First-principles data

* monoclinic Pt2MoSe5Te (Cm), +0.75% [010] uniaxial strain: r2SCAN+rVV10 V/N 23 Å3/atom
* cubic B4As3P (P-43m): DFT-LDA νH 0.151, calculated Vickers hardness (empirical relation) 21.32 GPa, longitudinal wave speed cL in a polycrystal 8.413 km/s, polycrystalline transverse sound velocity 5.392 km/s, Debye temperature derived from elastic moduli 754.3 K